Calculated properties

Calculations on trigonal Hf2Zr3S7Se3 (No. 156) (under biaxial strain of +3% in the (0001) plane, other dimensions fixed) with rev-vdW-DF2 yield a hole effective mass (harmonic mean over directions) of 0.341 mₑ, an energy difference ΔE with respect to the unstrained lattice of 18.66 meV atom⁻¹ and an average in-plane stress (σxx + σyy)/2 (tensile > 0) of 4.176 GPa.
Calculations on ScPb2NbO6 (Amm2) with vdW-DF yield a hole effective mass (harmonic mean over directions) of 0.613 mₑ.
Calculations on orthorhombic TiSO5 (No. 62) with r2SCAN (remark: doubtful) yield a hole effective mass (harmonic mean over directions) of 1.541 mₑ.
Calculations on monoclinic Cu4In3AlO8 (No. 10) with PBEsol (remark: doubtful) yield a hole effective mass (harmonic mean over directions) of 3.162 mₑ.
With PBE, we obtain for orthorhombic W2MoO9 (No. 65) ((010) biaxial strain, ε = +2%) (remark: doubtful: the gap is so narrow that the bands may be inverted) a hole effective mass (harmonic mean over directions) of 1.989 mₑ.
With PBEsol, we obtain for rhombohedral GaSc3O6 (No. 146) ((0001) biaxial strain, ε = +2%) a hole effective mass (harmonic mean over directions) of 1.147 mₑ, an energy difference ΔE with respect to the unstrained lattice of 9.757 meV atom⁻¹ and an average in-plane stress (σxx + σyy)/2 (tensile > 0) of 7.268 GPa.
With optB88-vdW, we obtain for triclinic YTaBr7Cl (No. 1) (under biaxial strain of +2.4% in the (100) plane, other dimensions fixed) (remark: doubtful) a hole effective mass (harmonic mean over directions) of 1.800 mₑ.
With rev-vdW-DF2, we obtain for orthorhombic AlBN2 (No. 38) (at a pressure of 2 GPa) a hole effective mass (harmonic mean over directions) of 1.134 mₑ.
Calculations on rhombohedral ScIn2GaO6 (No. 146) (under biaxial strain of +1.5% in the (0001) plane, other dimensions fixed) with PBEsol yield a hole effective mass (harmonic mean over directions) of 1.716 mₑ, an energy difference ΔE with respect to the unstrained lattice of 6.853 meV atom⁻¹ and an average in-plane stress (σxx + σyy)/2 (tensile > 0) of 6.511 GPa.
With PW91, we obtain for a 2D form of WSSe (+3.2% in-plane biaxial strain) a hole effective mass (harmonic mean over directions) of 1.625 mₑ.
With PBE, we obtain for trigonal KLiS2 (No. 156) a hole effective mass (harmonic mean over directions) of 1.000 mₑ.
With PBEsol, we obtain for YSc3O6 (R3) (+2.4% uniaxial strain along [0001], other dimensions held) (remark: doubtful) a hole effective mass (harmonic mean over directions) of 2.056 mₑ.